Computed values

Formula	Case	Theory	Remark	Result
Zr at the coincidence interface of Mo(110) with Ta-terminated WC-type TaN(0001)	one solute atom per 1.05 nm², matched at 15:14 surface cells, rotated by 0.4°, TaN strained by 1.4% and -0.7%	DFT (r2SCAN)	not checked against measurements; an idealized interface, with no sites tried inside the TaN; the host has moments that may be an artifact	E_seg^FS, solute from a bulk substitutional site in Mo to the TaN fracture surface (negative = binding) -0.29 eV
Br at the Mo Σ3 (111) symmetric tilt GB with [1-10] tilt axis (bcc)	area per solute atom of 0.69 nm²	DFT (r2SCAN)	not checked against measurements	energy change on moving the solute from a substitutional site in bulk Mo to its most stable site on either fracture surface -6.50 eV
Ga solute at the CSL-matched Mo(110)‖Ru(0001) interface	interfacial solute density of one atom per 1.05 nm², 15:16 surface cells in coincidence at 24.7°, ruthenium layer strained by 3% and 0.9%	DFT (r2SCAN)	not checked against measurements; an idealized interface, with no sites tried inside the Ru	ΔE_seg at the Ru fracture surface, referenced to the substitutional solute in bulk Mo (< 0 favors segregation) -0.74 eV
interfacial In at coincident Mo(110)/TiN(001)	one impurity atom per 0.84 nm², near-coincidence match of 12:10 surface cells, in-plane rotation 26.2°, misfit accommodated by straining TiN -1.9% and -4.1%	DFT (r2SCAN)	not checked against measurements; an idealized interface, with no sites tried inside the TiN; the fracture surfaces are metastable	E_seg^FS, solute from a bulk substitutional site in Mo to the TiN fracture surface (negative = binding) 0.00 eV